First-principles data

Crystal, Symmetry, System, Method, Result
Cd₄SSe₂Te, #99, -, rMS-RPBEl, density of states within about 0.2 eV of the Fermi level 0.128 states/eV per atom
WPtCd, #129, +3% biaxial strain in the (001) plane, SG4, "density of states within about 0.2 eV of the Fermi level 0.558 states/eV per atom; energy relative to the unstrained cell 31.37 meV/atom; mean in-plane stress, positive in tension 8.904 GPa"
L12 Ag₃In, -, +0.5% uniaxial strain along [111], r2SCAN, density of states within about 0.2 eV of the Fermi level 0.290 states/eV per atom; mean Fermi velocity 12.69 10⁵ m/s
rock salt titanium(IV) carbide, -, -, PBEsol, density of states within about 0.2 eV of the Fermi level 0.149 states/eV per atom